Computed values

Q: What does DFT-r2SCAN give for a (100)-oriented surface of Al1 Ni4 Zr5 (P4/m, #83) (Ni-terminated, with Zr beneath)?
A: The work function is 4.2 eV.

Q: What does DFT-r2SCAN give for a (111)-oriented surface of Mg1 Ni2 Sn1 (Fm-3m, #225) (Ni-terminated, with Sn beneath)?
A: The work function is 4.4 eV.

Q: What does DFT-r2SCAN give for a (110)-oriented surface of cubic Laves phase TbAl2 (terminated by a half-occupied layer of Al, with TbAl beneath)?
A: The work function is 3.9 eV.

Q: What does DFT-r2SCAN give for a (001)-oriented surface of Gd1 Ni1 Sb2 (P4/nmm, #129) (Gd-terminated, with Sb beneath)?
A: The work function is 2.7 eV.